Calculated properties

| formula | space group | case | theory | result |
|---|---|---|---|---|
| ThP2S6 | P42/m, #84 | - | r2SCAN+rVV10 | K0 24 GPa |
| Th3OsTe2(131) | C2/m, #12 | - | r2SCAN | surface energy 0.79 J/m² |
| PON | Cc | (010) surface | r2SCAN+rVV10 | surface energy 1.33 J/m² |
| Y2Ni4AlSi3 | P-4m2, #115 | - | PBEsol | K0 146 GPa |
| Ni6AlGe | P4/mmm, #123 | - | r2SCAN | elastic shear modulus 104 GPa; modulus of elasticity in tension 268 GPa |
| BeZnSi2P4 | I-4, #82 | - | HSE06 | formation energy -0.41 eV/atom |
| pyrite-type PdAs2 | - | - | isotropic Eliashberg theory in PBEsol | isotropic Eliashberg Tc 0.0 K |
| Sc4TaN5 | P63/mmc | - | r2SCAN | theoretical density 6.47 g/cm^3; formation energy with respect to competing phases 9 meV/atom; cohesive energy 6.86 eV/atom; DOS at the Fermi level 0.06 per eV per atom |